Compound  Space group  System  Method  Remark  ΔE$_{f}$ [eV]
Sn$_{4}$Ge$_{3}$Si$_{3}$  Cm, monoclinic  neutral Si vacancy (site 1 of 3), 30-atom supercell, referenced to the pure elements  HSE06  doubtful: it includes the strain energy of another functional's geometry  2.76
Al$_{3}$Pt  Cmcm, orthorhombic  neutral Al vacancy (3-fold site), 32-atom supercell, Al-rich conditions  MS-B86bl  doubtful: it includes the strain energy of another functional's geometry  1.61
Rh$_{5}$Y$_{2}$P$_{2}$  P4/mmm, tetragonal  neutral Y vacancy (16-fold site), 36-atom supercell, referenced to the pure elements  PET-OMat-S (machine-learned potential)  -  4.39
Fe6CoGe  P4/mmm  neutral Fe-on-Ge antisite, 32-atom cell, from the pure elements  r2SCAN  -  -0.31
ScPt5P  P4/mmm  neutral Sc vacancy, 28-atom cell, from the pure elements  HSE06  doubtful: it includes the strain energy of another functional's geometry  5.74
Au$_{2}$Y$_{2}$Si$_{3}$  P2$_{1}$/m, monoclinic  neutral Au-on-Si antisite defect (3-fold site), 28-atom supercell, referenced to the pure elements  vdW-DF2  doubtful: it includes the strain energy of another functional's geometry  -0.33
ZnAgAu$_{2}$  P4/mmm, tetragonal  neutral Ag-on-Au antisite defect, 32-atom supercell, referenced to the pure elements  r2SCAN+SOC  doubtful: it includes the strain energy of another functional's geometry  0.19
Pt5Se9Te  P3m1  neutral Te interstitial, 45-atom cell, from the pure elements  r2SCAN+D3(BJ)  -  1.94